Simulation summary

Fe$_3$MoSi$_2$ [P4/mmm]; HSE; bulk modulus: 298 GPa
CaPt$_2$Zr$_2$ [I4/mmm]; HSE; computed band gap: 0.00 eV
Ga3AlPBi2As [Pmm2]; r²SCAN+rVV10; computed band gap: 0.00 eV
AuLuNi$_4$ [F$\bar{4}$3m]; HSE; formation energy: -0.31 eV per atom
CsKAuP [P21/m]; HSE; computed smallest direct gap: 1.337 eV
HfTaNi2Ge4 [P4mm]; PBEsol+DMFT; largest lasting moment of a d shell in the paramagnet: 0.147 μB; largest instantaneous moment of a d shell: 1.003 μB; mass enhancement of the quasiparticles: 1.230
BeGeNa$_2$Se$_4$ [I$\bar{4}$]; r²SCAN; formation energy: -0.89 eV per atom
Sn3Si5 [Cm]; r²SCAN; formation energy: 0.13 eV per atom
CaCl$_4$Cs$_2$ [I4/mmm]; r²SCAN; formation energy: -2.53 eV per atom
Cu$_2$Mo [R$\bar{3}$m]; GGA-PBEsol (remark: without LO-TO splitting); highest zone-center phonon: 232 cm⁻¹
CoPPd [P4/nmm]; GGA-PBEsol; formation energy: -0.69 eV per atom
BeCu2Cl4 [I-42m]; DFT-LDA (remark: doubtful: it includes the strain energy of another functional's geometry); formation energy: -1.00 eV per atom